hexagonal Mo3WC4 [P-6m2, no. 187]
functional: BEEF-vdW
volume per atom: 10.5 Å³ per atom